First-principles data

1. Nb2TiC3 (Immm), (010) surface, 6.7 Å film: GGA-PBE surface formation energy 1.4 J/m2